HSE06 run on Ga1 N5 Sc3 Y1 (Imm2, #44) finished: lattice parameter along the a axis = 3.198 angstrom, lattice parameter b = 4.577 angstrom, c = 15.96 angstrom, calculated density = 5.165 g/cm3, average nearest-neighbor distance ⟨d_NN⟩ = 2.214 angstrom, average distance between Ga and its 6 nearest neighbours = 2.245 angstrom
PBEsol run on Fe1 Ge2 Sc2 (Immm, #71) finished: DOS within ~0.4 eV of E_F = 0.783 states/eV per atom, spin polarisation of the electronic states near the Fermi level = -2.78 %, largest on-site spin moment = 0.466 μB
mTASK run on Mg2 Na1 P2 Rb1 (P4mm, #99), neutral Vac(P) (site 1 of 2), 24-atom simulation cell (remark: doubtful) finished: M_tot per cell = 1.001 μB
HSE06 run on N4 Ti1 W3 (Imm2, #44), neutral N(i), 32-atom simulation cell finished: DOS within ~0.4 eV of E_F = 0.277 states/eV per atom
HSE12s run on Au1 Co2 Te4 (I41/amd, #141) finished: DOS within ~0.4 eV of E_F = 0.253 states/eV per atom
LDA run on CaF2-type PtAl2, Cr(Pt), 1 in every 8 substituted (remark: doubtful: it includes the strain energy of another functional's geometry) finished: substitution energy = 4.8 eV
PBEsol run on Al5 As6 In1 (C2, #5), neutral Vac(As) (next to 3 Al and 1 In), 48-site supercell, all Δμ = 0 relative to the elemental phases finished: E_f = 3.4 eV
vdW-DF-cx run on Sc3RuAl3Sn2 (P-62m), (10-10) surface, 6.0 Å film finished: workfunction = 3.6 eV
vdW-DF-cx run on Pd4Ni (I4/mmm), (101) surface, 8.1 Å film finished: workfunction = 4.7 eV
PBEsol run on InBiO4 (P2/c), Ga substituting for In, 1 in 4 finished: substitution energy = -0.3 eV
PBEsol run on rhombohedral Ni3C finished: formation energy per atom = 0.0 eV atom⁻¹; vs measured: Ni3C (hexagonal, R-3c): formation enthalpy 36 kJ/mol (298 K)
PBEsol+D3 run on CaAlSiN3 (P21) finished: calculated largest spacing between adjacent energy levels near the Fermi level = 3.268 eV, calculated HOMO-LUMO gap = 3.268 eV; vs measured: CaAlSiN3 (Cmc21): optical gap 5.3 eV (powder, absorption edge, approximate, diffuse reflection)
HSE06 run on Co2AuS4 (I41/amd), neutral Co vacancy, 28-atom cell, from the pure elements (remark: doubtful: it includes the strain energy of another functional's geometry) finished: E_f = 4.6 eV
LDA run on Pt1 Si2 (Pnnm, #58), Bi(Si), 1 in every 16 substituted (remark: doubtful: it includes the strain energy of another functional's geometry) finished: substitution energy = 1.1 eV
r2SCAN run on Pt7Sb (Fm-3m), In substituting for Sb, 25% In finished: DOS within ~0.4 eV of E_F = 0.951 states/eV per atom
HSE06 run on Co1 Hf1 Si2 (100) surface (Cmcm, #63), 9.3 Å slab finished: workfunction = 4.6 eV
PBEsol run on Co2 Ni1 Ta1 (0001) surface (R-3m, #166), 18.5 Å slab finished: workfunction = 5.1 eV
r²SCAN+SOC run on Hf1 Pd4 Pt3 (010) surface (Immm, #71), 9.9 Å slab finished: workfunction = 4.9 eV
HSE06 run on Ag8 Sb1 (110) surface (I4/mmm, #139), 12.3 Å slab finished: workfunction = 4.1 eV
SCAN+rVV10 run on Hf1 Zn8 (110) surface (I4/mmm, #139), 11.7 Å slab finished: workfunction = 4.5 eV
HSE06 run on Ga1 In1 Sb2 (110) surface (I-42d, #122), 13.4 Å slab finished: E_vac − E_CBM = 3.8 eV
PBEsol run on Mo1 Zr5 (101) surface (P4/mmm, #123), 6.4 Å slab finished: DOS within ~0.2 eV of E_F = 1.399 states/eV per atom
M08-HX run on Ca1 O5 Pb2 (P-1, #2) finished: calculated band gap = 4.4 eV
PBEsol run on Al1 Ru4 Ti5 (P4/mmm, #123) (remark: without LO-TO splitting) finished: highest Γ-point phonon frequency = 367 cm^-1